Calculated properties

YSb2Te (P4/nmm) / r²SCAN+rVV10 / width of the spectral range with hyperbolic behavior: 0.29 eV / C*: 14 / CIELAB L*: 79 / a* value: 11 / color coordinate b*: 9 / minimum plasma energy over polarizations: 1.58 eV
InTaS2 (P-6m2) / r²SCAN+rVV10 / width of the spectral range with hyperbolic behavior: 0.21 eV / C*: 6 / CIELAB L*: 68 / a* value: 3 / color coordinate b*: 6 / minimum plasma energy over polarizations: 2.91 eV
hexagonal graphite (carbon) / r²SCAN+rVV10 / width of the spectral range with hyperbolic behavior: 0.00 eV / C*: 1 / CIELAB L*: 56 / a* value: 1 / color coordinate b*: 1 / flat-surface solar absorptance: 72 %
Au2 Mg1 Sn2 (P4̄m2, No. 115) / r2SCAN meta-GGA / width of the spectral range with hyperbolic behavior: 0.00 eV / C*: 20 / CIELAB L*: 89 / a* value: -3 / color coordinate b*: 20 / minimum plasma energy over polarizations: 5.89 eV
Al16 Li6 Pt7 (R3̄m, No. 166) / r2SCAN meta-GGA / width of the spectral range with hyperbolic behavior: 0.00 eV / C*: 11 / CIELAB L*: 73 / a* value: 7 / color coordinate b*: 8 / minimum plasma energy over polarizations: 3.49 eV
hexagonal Pd₂Ge / r2SCAN meta-GGA / width of the spectral range with hyperbolic behavior: 0.00 eV / C*: 5 / CIELAB L*: 81 / a* value: -5 / color coordinate b*: 3 / minimum plasma energy over polarizations: 4.55 eV
Ba1 Sn2 (P3̄m1, No. 164) / r²SCAN+rVV10 / width of the spectral range with hyperbolic behavior: 0.00 eV / C*: 1 / CIELAB L*: 75 / a* value: 0.00 / color coordinate b*: -1 / flat-surface solar absorptance: 53 %
LuPdAl (P-62m) / r2SCAN meta-GGA / width of the spectral range with hyperbolic behavior: 0.00 eV / C*: 2 / CIELAB L*: 75 / a* value: 2 / color coordinate b*: 2 / minimum plasma energy over polarizations: 3.99 eV
Pb2NbMoS4 (P-6m2) / r2SCAN meta-GGA / width of the spectral range with hyperbolic behavior: 0.68 eV / C*: 4 / CIELAB L*: 72 / a* value: -2 / color coordinate b*: -3 / minimum plasma energy over polarizations: 1.25 eV
Ba1 In3 Mg1 (I4̄m2, No. 119) / r2SCAN meta-GGA / width of the spectral range with hyperbolic behavior: 0.00 eV / C*: 2 / CIELAB L*: 80 / a* value: 1 / color coordinate b*: -2 / minimum plasma energy over polarizations: 2.86 eV
Sr1 Zn2 (P6₃/mmc, No. 194) / r2SCAN meta-GGA / width of the spectral range with hyperbolic behavior: 0.00 eV / C*: 5 / CIELAB L*: 85 / a* value: -1 / color coordinate b*: 5 / minimum plasma energy over polarizations: 3.61 eV
Au1 Lu2 (Pnma, No. 62) / r2SCAN meta-GGA / width of the spectral range with hyperbolic behavior: 0.00 eV / C*: 5 / CIELAB L*: 77 / a* value: -2 / color coordinate b*: 5 / minimum plasma energy over polarizations: 1.81 eV
alpha-PdBi₂ / r²SCAN+rVV10 / width of the spectral range with hyperbolic behavior: 0.00 eV / C*: 0.00 / CIELAB L*: 85 / a* value: 0.00 / color coordinate b*: 0.00 / minimum plasma energy over polarizations: 4.33 eV
Au2 Mg2 Sr3 Te2 (R3̄m, No. 166) / r²SCAN+rVV10 / width of the spectral range with hyperbolic behavior: 0.19 eV / C*: 10 / CIELAB L*: 74 / a* value: -5 / color coordinate b*: 9 / minimum plasma energy over polarizations: 0.21 eV
Cd1 Ga1 Li1 (Cmcm, No. 63) / r2SCAN meta-GGA / width of the spectral range with hyperbolic behavior: 0.00 eV / C*: 6 / CIELAB L*: 83 / a* value: 6 / color coordinate b*: 2 / minimum plasma energy over polarizations: 6.95 eV
Cs1 Cu1 Te3 Zr1 (Cmcm, No. 63) / r²SCAN+rVV10 / width of the spectral range with hyperbolic behavior: 0.00 eV / C*: 15 / CIELAB L*: 68 / a* value: -3 / color coordinate b*: 15 / flat-surface solar absorptance: 66 %
TiPdGe (Pnma) / r2SCAN meta-GGA / width of the spectral range with hyperbolic behavior: 0.00 eV / C*: 2 / CIELAB L*: 78 / a* value: 0.00 / color coordinate b*: 2 / flat-surface solar absorptance: 43 %
Al3 Mg1 Sr2 (R3̄m, No. 166) / r2SCAN meta-GGA / width of the spectral range with hyperbolic behavior: 0.00 eV / C*: 5 / CIELAB L*: 82 / a* value: 4 / color coordinate b*: 3 / minimum plasma energy over polarizations: 4.30 eV
Be2 Cu1 (Fd3̄m, No. 227) / r2SCAN meta-GGA / width of the spectral range with hyperbolic behavior: 0.00 eV / C*: 7 / CIELAB L*: 73 / a* value: 7 / color coordinate b*: 1 / minimum plasma energy over polarizations: 5.89 eV
YRh4B (P6/mmm) / r2SCAN meta-GGA / width of the spectral range with hyperbolic behavior: 0.00 eV / C*: 3 / CIELAB L*: 82 / a* value: 2 / color coordinate b*: -2 / minimum plasma energy over polarizations: 3.89 eV
ThSi2-type BaGe2 (I41/amd) / r²SCAN+rVV10 / width of the spectral range with hyperbolic behavior: 0.00 eV / C*: 9 / CIELAB L*: 67 / a* value: 9 / color coordinate b*: -1 / minimum plasma energy over polarizations: 2.37 eV
As1 Ca1 Cu1 Pd2 (P4/nmm, No. 129) / r²SCAN+rVV10 / width of the spectral range with hyperbolic behavior: 0.00 eV / C*: 6 / CIELAB L*: 80 / a* value: -3 / color coordinate b*: 5 / minimum plasma energy over polarizations: 2.74 eV
Al1 Ni1 Y1 (P6̄2m, No. 189) / r2SCAN meta-GGA / width of the spectral range with hyperbolic behavior: 0.00 eV / C*: 3 / CIELAB L*: 79 / a* value: -3 / color coordinate b*: 1 / minimum plasma energy over polarizations: 3.32 eV
Cd2 Ni1 Sr1 (Cmcm, No. 63) / r2SCAN meta-GGA / width of the spectral range with hyperbolic behavior: 0.00 eV / C*: 7 / CIELAB L*: 82 / a* value: 0.00 / color coordinate b*: 7 / minimum plasma energy over polarizations: 2.99 eV